Relaxed structures from a DFT study of these cases:
- a C dangling bond (backed by three C, a C on a Si site of the top layer) with As in place of the C near the interface of SiO2 on the polar faces of 4H-SiC (model 4)
- a C dangling bond (backed by three C, a C on a Si site of the top layer) near the interface of SiO2 on the polar faces of 4H-SiC (model 4)

They can include metastable forms and reference structures, such as a clean host or a free molecule. Learned potentials proposed many of the starting structures, and made any amorphous part.

A periodic cell (AsC91H7O62Si118, charge +2), relaxed in HSE06:
279
Lattice="11.0972 0 0 -0.4268 11.089 0 -0.2095 -0.4619 25.8273" pbc="T T T"
C 10.213 9.208 0.568
C 1.641 0.39 0.731
C 9.735 1.121 0.734
C 6.708 1.916 0.703
C 0.759 3.327 0.728
C 8.882 4.121 0.66
C 7.173 9.958 0.679
C 3.767 2.571 0.849
C 5.92 4.711 0.82
C 2.943 5.532 0.797
C -0.043 6.279 0.781
C 8.045 7.028 0.808
C 5.067 7.734 0.845
C 2.182 8.562 0.777
C 4.177 10.663 0.764
Si 6.315 0.148 1.26
Si 8.448 2.372 1.303
Si 10.591 4.567 1.35
Si 1.68 6.79 1.318
Si 9.768 7.518 1.32
Si 0.801 9.743 1.321
Si 8.917 10.454 1.258
Si 3.346 0.838 1.388
Si 0.348 1.605 1.354
Si 2.475 3.814 1.366
Si 7.625 5.301 1.385
Si 4.644 6.002 1.371
Si 6.769 8.237 1.39
Si 5.443 3.054 1.528
Si 3.84 8.969 1.528
C 6.351 0.126 3.205
C 0.363 1.597 3.248
C 8.47 2.348 3.223
C 10.602 4.556 3.249
C 1.663 6.79 3.235
C 9.764 7.523 3.231
C 0.794 9.723 3.229
C 8.911 10.459 3.189
C 3.354 0.845 3.282
C 2.49 3.811 3.27
C 7.624 5.292 3.278
C 4.656 6.014 3.278
C 6.776 8.255 3.278
C 5.477 3.058 3.367
C 3.809 8.985 3.366
Si 9.749 1.101 3.836
Si -0.053 6.29 3.847
Si 10.183 9.238 3.848
Si 7.203 9.985 3.845
Si 1.641 0.36 3.866
Si 6.781 1.83 3.884
Si 3.758 2.572 3.912
Si 0.782 3.323 3.869
Si 8.904 4.06 3.872
Si 5.925 4.796 3.913
Si 2.932 5.541 3.864
Si 8.062 7.023 3.872
Si 5.086 7.74 3.914
Si 2.075 8.498 3.885
Si 4.231 10.726 3.893
C 9.751 1.101 5.747
C -0.058 6.282 5.749
C 10.182 9.242 5.75
C 1.645 0.364 5.765
C 6.78 1.835 5.784
C 3.775 2.576 5.797
C 0.786 3.319 5.764
C 8.906 4.054 5.769
C 5.926 4.797 5.796
C 2.93 5.541 5.762
C 8.056 7.018 5.769
C 5.075 7.753 5.795
C 2.071 8.501 5.774
C 7.201 9.984 5.753
C 4.224 10.724 5.786
Si 8.056 0.607 6.394
Si 5.072 1.35 6.406
Si 2.065 2.093 6.388
Si 10.18 2.822 6.386
Si 7.207 3.561 6.401
Si 4.21 4.307 6.384
Si 1.218 5.047 6.366
Si 9.334 5.782 6.377
Si 6.35 6.523 6.4
Si 3.358 7.266 6.383
Si 0.362 8.007 6.378
Si 8.476 8.749 6.375
Si 5.502 9.486 6.396
Si 2.508 10.227 6.382
Si 10.606 10.965 6.372
C -0.061 -0.117 8.278
C 8.055 0.607 8.305
C 5.074 1.346 8.32
C 2.071 2.103 8.292
C 10.181 2.819 8.304
C 7.208 3.562 8.31
C 4.215 4.302 8.282
C 1.22 5.046 8.264
C 9.328 5.78 8.278
C 6.337 6.523 8.295
C 3.358 7.266 8.281
C 0.362 8.009 8.281
C 8.472 8.748 8.277
C 5.501 9.485 8.309
C 2.511 10.23 8.285
Si 1.65 0.375 8.869
Si 9.754 1.094 8.926
Si 6.786 1.839 8.92
Si 3.786 2.582 8.878
Si 0.784 3.336 8.893
Si 8.917 4.062 8.921
Si 5.921 4.796 8.886
Si 2.93 5.534 8.858
Si -0.061 6.272 8.873
Si 8.044 7.018 8.877
Si 5.061 7.761 8.907
Si 2.078 8.499 8.879
Si 10.176 9.25 8.879
Si 7.21 9.976 8.926
Si 4.216 10.703 8.916
C 2.935 5.527 10.746
C 1.652 0.386 10.762
C 9.748 1.089 10.842
C 6.792 1.836 10.844
C 3.79 2.577 10.81
C 0.777 3.342 10.815
C 8.92 4.065 10.838
C 5.916 4.795 10.793
C -0.056 6.271 10.756
C 8.036 7.018 10.752
C 5.058 7.762 10.81
C 2.08 8.499 10.766
C 10.179 9.257 10.764
C 7.209 9.98 10.837
C 4.22 10.693 10.852
Si 2.488 3.825 11.337
Si 1.652 6.764 11.343
Si 9.757 7.516 11.315
Si 0.796 9.74 11.345
Si 3.354 0.832 11.352
Si 0.358 1.603 11.401
Si 5.518 3.074 11.363
Si 7.626 5.302 11.404
Si 4.627 6.034 11.384
Si 6.778 8.251 11.422
Si 6.363 0.109 11.479
Si 8.503 2.347 11.485
Si 10.612 4.596 11.49
Si 3.758 8.956 11.477
Si 8.914 10.442 11.51
C 9.751 7.513 13.131
C 1.679 6.732 13.186
C 0.816 9.779 13.187
C 0.359 1.611 13.262
C 2.468 3.821 13.324
C 7.595 5.304 13.286
C 4.605 6.018 13.258
C 6.784 8.241 13.315
C 6.357 0.114 13.386
C 3.356 0.8 13.381
C 8.512 2.358 13.409
C 5.545 3.07 13.389
C 10.621 4.63 13.501
C 3.736 8.928 13.453
C 8.924 10.407 13.541
As 3.788 2.572 13.679
Si 8.118 7.029 13.822
Si 1.577 0.351 13.884
Si 5.89 4.866 13.91
Si 2.917 5.577 13.896
Si -0.01 6.496 13.937
Si 5.104 7.696 13.929
Si 1.882 8.435 13.936
Si 10.332 9.089 13.938
Si 9.792 1.093 14.001
Si 6.853 1.808 14.042
Si 0.747 3.295 13.985
Si 8.86 4.131 14.03
Si 4.244 10.637 14.001
Si 7.151 9.919 14.073
C 0.37 8.02 15.151
O 8.451 6.982 15.426
O 1.47 0.429 15.519
O 5.673 4.919 15.521
O 2.822 5.459 15.507
O 5.372 7.496 15.537
O 10.051 1.203 15.627
O 0.868 3.003 15.604
O 8.592 4.363 15.641
O 4.263 10.62 15.627
O 6.977 1.898 15.652
O 6.767 9.839 15.688
Si 0.449 1.525 16.202
H 0.361 8.07 16.233
Si 8.468 5.759 16.501
Si 5.615 6.22 16.527
Si 5.466 10.174 16.647
Si 2.899 5.5 17.136
Si 6.743 1.829 17.262
O 7.053 6.042 17.291
O 9.8 5.74 17.385
O 5.515 2.831 17.533
O 1.441 6.084 17.525
O 4.302 6.279 17.468
O 6.27 0.335 17.569
O 0.56 1.452 17.773
O 4.879 9.168 17.779
O 3.225 4.095 17.854
O 8.019 2.021 18.233
Si -0.02 6.209 18.251
Si 4.482 3.407 18.638
O -0.342 7.766 18.553
O 10.505 10.376 19.133
Si 0.241 0.862 19.252
Si 4.579 9.594 19.342
O 3.944 -0.282 19.469
O 3.75 2.263 19.452
O 5.421 4.287 19.636
O 0.04 5.238 19.554
Si -0.019 8.945 19.62
O 10.118 1.763 19.824
Si 8.501 1.962 19.806
O 1.581 8.995 19.758
O 5.963 9.969 20.018
O 1.599 0.931 20.121
Si 3.217 0.959 20.198
O 2.231 6.456 20.232
O 4.017 8.339 20.195
O 7.931 3.376 20.39
Si 2.515 8.005 20.633
O 7.937 0.755 20.733
Si 6.448 3.89 20.848
Si 1.068 5.447 20.774
O 8.264 9.289 20.958
O 10.566 8.47 21.075
Si 7.061 10.337 21.105
O 1.788 4.147 21.414
O 5.807 2.603 21.574
O 8.561 6.755 21.731
O 3.66 1.094 21.755
Si 9.152 8.257 21.808
O 6.539 5.148 21.85
O 0.375 6.173 22.039
O 2.132 8.196 22.206
Si 4.584 2.177 22.515
O 6.538 10.064 22.616
Si 7.474 6.107 22.748
O 3.802 3.532 22.922
Si 2.442 4.362 22.902
Si 1.375 7.011 23.033
O 2.591 5.94 23.305
O 6.622 7.375 23.379
O 9.2 8.555 23.412
Si 6.236 8.939 23.746
O 5.209 1.569 23.887
O 8.21 5.174 23.894
O 4.632 9.033 23.977
O 0.949 1.414 24.134
O 7.661 2.549 24.074
O 10.127 3.291 24.112
O 1.508 3.885 24.103
O -0.009 10.043 24.094
O 2.966 -0.337 24.172
O 0.334 7.455 24.189
Si 10.38 8.669 24.523
Si 8.649 3.743 24.588
Si 1.465 0 24.699
Si 0.467 2.843 24.705
Si 6.273 2.284 24.875
Si 3.459 9.627 24.898
O 7.03 9.444 25.069
O 5.744 3.836 25.249
O 2.448 8.335 25.237
H 9.536 0.673 25.462
H 2.764 5.078 25.534
H -0.253 5.805 25.514
H 7.797 6.558 25.545
H 3.628 2.119 25.584
H 4.796 7.283 25.58

A periodic cell (AsC91H7O62Si118, charge -1, net moment 1 μB), relaxed in HSE06:
279
Lattice="11.0972 0 0 -0.4268 11.089 0 -0.2095 -0.4619 25.8273" pbc="T T T"
C 10.218 9.209 0.564
C 1.647 0.39 0.731
C 9.739 1.121 0.732
C 6.71 1.915 0.699
C 0.763 3.327 0.726
C 8.885 4.12 0.661
C 7.177 9.958 0.682
C 3.77 2.571 0.847
C 5.923 4.711 0.82
C 2.947 5.53 0.794
C -0.039 6.278 0.777
C 8.048 7.027 0.807
C 5.071 7.733 0.843
C 2.187 8.56 0.776
C 4.182 10.661 0.762
Si 6.319 0.147 1.271
Si 8.45 2.37 1.312
Si 1.684 6.788 1.326
Si 9.773 7.517 1.326
Si 0.807 9.742 1.329
Si 8.921 10.454 1.268
Si 3.351 0.838 1.397
Si 0.352 1.605 1.363
Si 2.48 3.814 1.375
Si 10.596 4.568 1.358
Si 7.627 5.301 1.393
Si 4.647 6.001 1.38
Si 6.773 8.236 1.398
Si 5.446 3.053 1.535
Si 3.843 8.968 1.536
C 6.354 0.125 3.203
C 0.367 1.596 3.246
C 8.473 2.347 3.22
C 10.606 4.555 3.247
C 1.667 6.789 3.233
C 9.769 7.522 3.227
C 0.798 9.723 3.226
C 8.915 10.457 3.187
C 3.358 0.844 3.28
C 2.493 3.81 3.268
C 7.627 5.29 3.276
C 4.659 6.014 3.276
C 6.779 8.254 3.276
C 5.479 3.056 3.364
C 3.813 8.984 3.364
Si 1.645 0.36 3.881
Si 9.752 1.101 3.85
Si 6.783 1.829 3.897
Si 3.761 2.571 3.927
Si 0.786 3.321 3.884
Si 8.907 4.058 3.885
Si 5.927 4.794 3.925
Si 2.936 5.539 3.88
Si -0.048 6.289 3.86
Si 8.066 7.022 3.883
Si 5.089 7.739 3.927
Si 2.079 8.497 3.898
Si 10.187 9.237 3.861
Si 7.207 9.983 3.857
Si 4.233 10.725 3.909
C 9.755 1.1 5.743
C -0.053 6.281 5.746
C 10.187 9.241 5.746
C 7.205 9.983 5.748
C 1.649 0.363 5.763
C 6.783 1.834 5.779
C 3.777 2.575 5.794
C 0.79 3.316 5.763
C 8.909 4.052 5.765
C 5.926 4.794 5.792
C 2.934 5.539 5.76
C 8.06 7.017 5.763
C 5.077 7.751 5.791
C 2.075 8.5 5.771
C 4.227 10.724 5.783
Si 8.059 0.607 6.41
Si 5.073 1.353 6.426
Si 2.07 2.09 6.413
Si 10.185 2.82 6.404
Si 7.208 3.56 6.417
Si 4.211 4.304 6.408
Si 1.223 5.044 6.387
Si 9.339 5.78 6.391
Si 6.352 6.519 6.411
Si 3.359 7.263 6.403
Si 0.367 8.007 6.395
Si 8.481 8.748 6.388
Si 5.504 9.485 6.412
Si 2.511 10.226 6.404
Si 10.611 10.964 6.391
C -0.056 -0.117 8.275
C 8.057 0.608 8.299
C 5.075 1.351 8.312
C 2.076 2.097 8.296
C 10.185 2.818 8.299
C 7.21 3.561 8.305
C 4.213 4.3 8.285
C 1.224 5.041 8.264
C 9.335 5.778 8.273
C 6.34 6.517 8.28
C 3.357 7.262 8.28
C 0.367 8.008 8.279
C 8.478 8.748 8.272
C 5.502 9.485 8.299
C 2.513 10.227 8.286
Si 1.657 0.371 8.911
Si 9.757 1.093 8.943
Si 6.783 1.84 8.946
Si 3.788 2.58 8.931
Si 0.792 3.33 8.926
Si 8.919 4.058 8.934
Si 5.918 4.791 8.914
Si 2.93 5.532 8.899
Si -0.051 6.269 8.893
Si 8.044 7.014 8.883
Si 5.065 7.755 8.914
Si 2.082 8.499 8.911
Si 10.184 9.251 8.9
Si 7.209 9.976 8.937
Si 4.218 10.711 8.941
C 8.035 7.013 10.737
C 1.66 0.377 10.775
C 9.752 1.087 10.839
C 6.789 1.84 10.834
C 3.791 2.575 10.815
C 0.786 3.337 10.812
C 8.922 4.064 10.826
C 5.912 4.785 10.787
C 2.928 5.522 10.761
C -0.046 6.271 10.755
C 5.064 7.752 10.785
C 2.088 8.499 10.776
C 10.188 9.257 10.765
C 7.211 9.979 10.827
C 4.221 10.707 10.824
Si 9.759 7.513 11.306
Si 3.366 0.851 11.448
Si 0.373 1.599 11.417
Si 2.507 3.802 11.434
Si 7.616 5.294 11.4
Si 4.624 6.026 11.391
Si 1.662 6.773 11.396
Si 6.773 8.249 11.416
Si 0.811 9.734 11.402
Si 6.354 0.116 11.478
Si 8.496 2.344 11.485
Si 5.493 3.062 11.457
Si 10.62 4.589 11.495
Si 3.785 8.97 11.48
Si 8.914 10.44 11.518
C 9.738 7.509 13.1
C 1.673 6.745 13.237
C 0.809 9.763 13.244
C 3.366 0.819 13.341
C 0.368 1.607 13.27
C 2.487 3.8 13.317
C 7.594 5.304 13.272
C 4.605 6.016 13.257
C 6.791 8.241 13.298
C 6.359 0.135 13.376
C 8.516 2.359 13.402
C 5.522 3.066 13.355
C 3.813 8.946 13.358
C 10.61 4.626 13.472
C 8.91 10.412 13.515
Si 8.112 7.029 13.791
Si 1.637 0.348 13.878
Si 5.878 4.822 13.876
Si 2.897 5.536 13.876
Si -0.034 6.502 13.944
Si 5.094 7.71 13.889
Si 4.208 10.65 13.936
Si 9.799 1.092 13.98
Si 6.818 1.856 14
Si 0.784 3.319 13.952
Si 8.865 4.132 13.999
Si 10.311 9.071 13.953
Si 7.14 9.936 14.039
Si 1.887 8.433 14.131
As 3.782 2.562 14.235
C 0.17 7.96 15.182
O 8.387 6.989 15.41
O 1.492 0.469 15.525
O 5.702 4.933 15.505
O 2.838 5.435 15.51
O 5.366 7.523 15.518
O 10.044 1.18 15.619
O 6.976 1.917 15.637
O 0.808 3.044 15.597
O 8.613 4.371 15.628
O 4.255 10.595 15.583
O 6.782 9.86 15.676
Si 0.445 1.548 16.154
H 0.235 8.037 16.256
Si 8.453 5.767 16.466
Si 5.624 6.238 16.48
Si 5.453 10.182 16.585
Si 2.915 5.518 17.107
Si 6.729 1.829 17.222
O 7.049 6.047 17.291
O 9.774 5.763 17.394
O 6.217 0.349 17.541
O 1.457 6.112 17.535
O 4.325 6.281 17.458
O 5.557 2.874 17.578
O 0.539 1.478 17.748
O 4.893 9.183 17.764
O 3.213 4.137 17.907
O 8.007 1.977 18.227
Si -0.021 6.222 18.208
Si 4.488 3.445 18.632
O -0.349 7.769 18.585
O 10.51 10.393 19.138
Si 0.243 0.888 19.21
Si 4.583 9.623 19.299
O 3.933 -0.266 19.456
O 3.779 2.291 19.469
O 0.053 5.255 19.532
Si -0.017 8.962 19.615
O 5.405 4.32 19.672
O 10.116 1.769 19.822
Si 8.497 1.953 19.781
O 1.582 9.01 19.765
O 5.945 10.013 20.023
O 1.599 0.963 20.095
Si 3.217 0.984 20.172
O 2.262 6.47 20.241
O 4.028 8.374 20.183
O 7.924 3.366 20.379
Si 2.533 8.025 20.618
Si 1.081 5.466 20.741
O 7.959 0.757 20.754
Si 6.45 3.895 20.841
O 8.235 9.269 20.953
O 10.569 8.518 21.09
Si 7.055 10.345 21.099
O 1.784 4.162 21.403
O 5.812 2.618 21.594
O 3.653 1.104 21.745
O 8.59 6.758 21.749
Si 9.156 8.272 21.807
O 6.567 5.146 21.858
O 0.386 6.193 22.012
O 2.151 8.21 22.2
Si 4.574 2.184 22.509
O 6.541 10.067 22.618
Si 7.495 6.107 22.752
O 3.783 3.532 22.927
Si 2.428 4.372 22.891
Si 1.379 7.027 23.011
O 2.588 5.948 23.299
O 6.635 7.375 23.379
O 9.197 8.579 23.413
Si 6.243 8.94 23.747
O 5.198 1.576 23.885
O 8.228 5.172 23.9
O 4.638 9.027 23.977
O 0.979 1.423 24.135
O 7.655 2.551 24.073
O 10.121 3.263 24.114
O 1.481 3.905 24.086
O -0.008 10.058 24.096
O 2.972 -0.345 24.17
O 0.334 7.469 24.166
Si 10.382 8.68 24.523
Si 8.651 3.735 24.597
Si 1.476 0.003 24.706
Si 0.471 2.844 24.709
Si 6.267 2.285 24.876
Si 3.465 9.622 24.903
O 7.032 9.446 25.069
O 5.746 3.84 25.246
O 2.449 8.334 25.233
H 9.54 0.672 25.461
H 2.768 5.076 25.532
H -0.248 5.805 25.51
H 7.8 6.558 25.544
H 3.629 2.118 25.582
H 4.8 7.281 25.579
